crystal, space group, method, result
monoclinic Mg₃Hg₃Se₅S, Cm, DFT-PBE, average distance from S to its 4 nearest neighbors 2.569 Å; average distance from Se to its 4 nearest neighbors 2.648 Å
monoclinic CdZn₅S₃Se₃, Cm, DFT (LDA), average distance from S to its 4 nearest neighbors 2.337 Å
GeSc2TeS3, Imm2, DFT (LDA), average distance from S to its 4 nearest neighbors 2.633 Å
monoclinic ordered AgGaSe₁.₅S₀.₅, C2, DFT-PBEsol, average distance from S to its 4 nearest neighbors 2.388 Å; average distance from Se to its 4 nearest neighbors 2.520 Å
monoclinic Cd₃TeSSe, Cm, DFT-r2SCAN, average distance from S to its 4 nearest neighbors 2.580 Å; average distance from Te to its 4 nearest neighbors 2.812 Å
monoclinic ordered Mg₀.₇₅Zn₀.₂₅S, Cm, DFT-r2SCAN, average distance from S to its 4 nearest neighbors 2.421 Å
monoclinic ordered Cd₀.₂₅Hg₀.₂₅Zn₀.₅Se₀.₂₅S₀.₇₅, Pm, DFT-PBEsol, average distance from S to its 4 nearest neighbors 2.437 Å; average distance from Se to its 4 nearest neighbors 2.535 Å
Cd6TeS3Se2, Cm, DFT-r2SCAN, average distance from S to its 4 nearest neighbors 2.567 Å; average distance from Te to its 4 nearest neighbors 2.790 Å
monoclinic ordered ZnSe₀.₅S₀.₅, P2, DFT-PBEsol, average distance from S to its 4 nearest neighbors 2.367 Å
orthorhombic ordered Cd₀.₇₅Zn₀.₂₅Te₀.₅S₀.₅, Cmm2, DFT-PBEsol, average distance from S to its 4 nearest neighbors 2.520 Å
triclinic Zn₆Se₃Te₂S, P1, DFT-PBEsol, average distance from S to its 4 nearest neighbors 2.400 Å
Hf4TeS3O20, Pm, DFT-PBE, average distance from S to its 4 nearest neighbors 1.483 Å; average distance from Te to its 4 nearest neighbors 1.814 Å
Li2Al2Se3S, Pm, DFT-PBE, average distance from S to its 4 nearest neighbors 2.288 Å; average distance from Se to its 4 nearest neighbors 2.534 Å
monoclinic Cd₆TeSSe₄, Cm, DFT-PBEsol, average distance from S to its 4 nearest neighbors 2.547 Å; average distance from Te to its 4 nearest neighbors 2.780 Å
monoclinic Ag₂MgGeTeS₃, Cc, DFT-PBEsol, average distance from S to its 4 nearest neighbors 2.441 Å; average distance from Te to its 4 nearest neighbors 2.727 Å